| compound | symmetry | functional | average energy of the filled Cu d states [eV] |
|---|---|---|---|
| Pd4Pt3Cu4 | C2/m | DFT (LDA) | -2.34 |
| MgPt2Cu | P4/mmm | DFT-PBE | -2.15 |